DFT results

Compound  Space group  Case  Functional  Remark  Result
MnFe₆Co  I4/mmm, No. 139  point defect V_Co×, 32-atom simulation cell  PBEsol  -  density of states within about 0.4 eV of the Fermi level 1.130 states/eV per atom; spin polarisation near the Fermi level 30.91 %; net spin moment of the cell 61.77 μB; largest spin moment on one atom 2.263 μB
Heusler FeCo₂Ga  -  point defect Au_Fe, on 1 of 8 sublattice sites  TM  doubtful: it includes the strain energy of another functional's geometry  substitution energy 1.71 eV
elpasolite Cs₂NaLaBr₆  -  -  PBEsol  -  mean electronic relative permittivity 3.102; long-wavelength refractive index (mean over directions) 1.761; birefringence (extraordinary less ordinary index) 0.000
AsSe₂  C2/m, No. 12  2D sheet, thickness of 3 layers  r2SCAN+rVV10  -  ionization potential 5.18 eV
RbLiZnO₂  C2/m, No. 12  point defect Au_Zn, on 1 of 6 sublattice sites  r2SCAN+D4  -  substitution energy 4.08 eV
CrPd₉Cu₂  P4/mmm, No. 123  point defect V_Pd× (site 3 of 4), 48-atom simulation cell  BEEF-vdW  not the ground state  density of states within about 0.4 eV of the Fermi level 1.088 states/eV per atom; spin polarisation near the Fermi level 22.92 %; net spin moment of the cell 11.47 μB; largest spin moment on one atom 2.890 μB
AlGaGeO5  Cmc21  -  r2SCAN  -  energy of mixing from Ga2GeO5 and Al2GeO5 in the Cmcm structure 5.74 meV/atom
Sr₃TiO₅  I4/mcm, No. 140  vanadium substitutional on Ti, on 1 of 4 sublattice sites  r2SCAN+D3(BJ)  -  net spin moment of the cell 1 μB; largest spin moment on one atom 0.754 μB